## Ti-V-Au compound TiV2Au [P4_2/mmc]
DFT-r2SCAN results
permittivity at 633 nm (ε1): -1.2
permittivity at 633 nm (ε2): 28

## Ca-Ir-Pt compound Ca6IrPt [P-31c]
DFT-r2SCAN results
permittivity at 633 nm (ε1): -5.7
permittivity at 633 nm (ε2): 8.2

## Hf-Ti-Ru compound Hf2TiRu3 [P4/mmm]
DFT-r2SCAN results
permittivity at 633 nm (ε1): 15
permittivity at 633 nm (ε2): 28

## lanthanum gadolinium oxide LaGdO2 [R-3m]
DFT-r2SCAN results
permittivity at 633 nm (ε1): -9.3
permittivity at 633 nm (ε2): 6.9

## strontium rhodium platinum arsenide Sr2Rh3PtAs4 [P-4m2]
DFT-r2SCAN results
permittivity at 633 nm (ε1): -3.3
permittivity at 633 nm (ε2): 9.4

## YZrTe3 [C2/m]
r2SCAN+rVV10 results
permittivity at 633 nm (ε1): 9.7
permittivity at 633 nm (ε2): 9.5

## Cr3P [Pm-3n]
DFT-r2SCAN results
permittivity at 633 nm (ε1): 10
permittivity at 633 nm (ε2): 36

## W-Cr compound WCr5 [Cmmm]
DFT-r2SCAN results
permittivity at 633 nm (ε1): 22
permittivity at 633 nm (ε2): 34

## Ti-Nb compound TiNb5 [Cmmm]
DFT-r2SCAN results
permittivity at 633 nm (ε1): -4.5
permittivity at 633 nm (ε2): 16

## InAg2GeS4 [I-4]
DFT-r2SCAN results
permittivity at 633 nm (ε1): 6.3
permittivity at 633 nm (ε2): 2.5

## Ni-Cu compound Ni3Cu [Pmmm]
DFT-r2SCAN results
permittivity at 633 nm (ε1): -13
permittivity at 633 nm (ε2): 17

## Ca3Pd2Ag [Cmmm]
DFT-r2SCAN results
permittivity at 633 nm (ε1): -13
permittivity at 633 nm (ε2): 6.6

## Ta-Nb-In compound TaNb2In [P4/mmm]
DFT-r2SCAN results
permittivity at 633 nm (ε1): -3.2
permittivity at 633 nm (ε2): 30

## La-Co-Cu compound La4CoCu [P2_1/m]
DFT-r2SCAN results
permittivity at 633 nm (ε1): -7.2
permittivity at 633 nm (ε2): 20

## La-In-Sn compound La5In4Sn [P4/mmm]
DFT-r2SCAN results
permittivity at 633 nm (ε1): -3.2
permittivity at 633 nm (ε2): 23

## Zr-Ag compound ZrAg3 [Pmmn]
DFT-r2SCAN results
permittivity at 633 nm (ε1): -1.5
permittivity at 633 nm (ε2): 19